First-principles data

adsorbate-free Al(111), reaction WF6 → WF5* + F* (dissociative adsorption), 1.10 nm² cell
functional: rev-vdW-DF2//r2SCAN+rVV10
remark: r2SCAN+rVV10 missed its lab check on barriers; a higher saddle may lie on the way; the saddle covers only a later part of the step; the saddle covers only part of the step
reverse barrier: 0.20 eV

adsorbate-free β-Ga2O3(010), ligand transfer O* + NbCl5 → O-NbCl4* + Cl*, which hands Cl to a top Ga atom (originally bonded to 3 O), 1.37 nm² cell
functional: rev-vdW-DF2//r2SCAN+rVV10
remark: not checked against measurements; a barrierless path may exist; a higher saddle may lie on the way; includes a rearrangement of the surface; the surface is metastable, as it has a lower form
reverse barrier: 0.79 eV

O vacancy close to the Si(001)/HfSiO4 interface, 2.7 Å into the amorphous HfSiO4 from interface 1, the upper (001) face of Si against HfSiO4, total charge +1, reaction: H in the O vacancy → the vacancy + H on a nearby anion
functional: r2SCAN
remark: one path at one site in one model; the products have a lower arrangement; not checked against measurements
reverse barrier: 0.19 eV
reaction energy (final less initial state): 1.73 eV

Si₂Ge≡Ge• centre near the SiO2/relaxed Si0.75Ge0.25(001) interface, 0.9 Å into the Si0.75Ge0.25 from interface 1, total charge 0, reaction: Ge• + HCl → Ge-Cl + H
functional: RPBE
remark: one path at one site in one model; the released atom ends up bonded, not free; an end point may not be fully relaxed; more than one step, with one saddle converged; the path dips below its end; the products have a lower arrangement; not checked against measurements
reverse barrier: 0.29 eV

hydroxylated monoclinic HfO2(-111), with 2.3 terminal OH and 2.3 bridging OH per nm², reaction O-H* + O-SiH3* → (O)2SiH2* + H2 (later ligand exchange; following O-H* + SiH3(NiPr2) → O-SiH3* + HNiPr2; the grafted Si is bonded to two O of the surface), 1.31 nm² cell
functional: HSE06-D3(BJ)//r2SCAN+rVV10
remark: r2SCAN+rVV10 missed its lab check on barriers; a higher saddle may lie on the way; the saddle covers only a later part of the step; the saddle covers only part of the step
reverse barrier (from the adsorbed products): 0.16 eV

(0001) face of beta-Si3N4 bearing 6.0 chlorine atoms and 6.0 NH groups per square nanometer, etch step (*N)2(*NH)SiCl + HF(g) + HF(g) → (*N)(*NH)SiClF + *NH + HF(g) (HF breaking the Si-N back bond (to *N), with a second HF as the proton's relay), 1.50 nm² cell
functional: HSE06-D3(BJ)//r2SCAN+rVV10
remark: r2SCAN+rVV10 missed its lab check on barriers; a higher saddle may lie on the way; the saddle covers only a later part of the step; the saddle covers only part of the step
reverse barrier (from the adsorbed products): 1.52 eV

fluorinated bixbyite In2O3(111), with 3.4 F per nm², ligand transfer F* + AlCl(CH3)2 → CH3* + AlFCl(CH3), which hands CH3 to a top In atom (originally bonded to 3 O and 3 F; already with 2 CH3 in place of as many F; already 2.7 Å from its original site), 1.78 nm² cell
functional: HSE06-D3(BJ)//r2SCAN+rVV10
remark: r2SCAN+rVV10 missed its lab check on barriers; other bonds change too; the barrier may be largely the molecule's release from another site
reverse barrier (from the adsorbed products): 1.36 eV

α-cristobalite SiO2(101) with 4.9 single silanols per nm², reaction O-SiH2(NEt2)* + N2H4 → O-SiH2(NHNH2)* + HNEt2 (co-reactant's ligand exchange; following O-H* + SiH2(NEt2)2 → O-SiH2(NEt2)* + HNEt2; the grafted Si is bonded to one O of the surface), 1.63 nm² cell
functional: r2SCAN+rVV10
remark: this method missed its lab check on barriers; a higher saddle may lie on the way; the by-product is still bonded
reverse barrier (from the adsorbed products): 0.03 eV